formula, space group, method, result
V5OsSi2, P-4m2, r2SCAN meta-GGA, density 8.16 g/cm³; energy relative to competing phases -61 meV per atom; atomization energy per atom 5.72 eV atom⁻¹; density of states at the Fermi energy 0.46 per eV per atom
cubic K3SbS4, I-43m, r2SCAN+rVV10, minimum optical vibrational frequency 70 cm^-1; highest optical phonon frequency for q → 0 including the nonanalytic term 378 cm^-1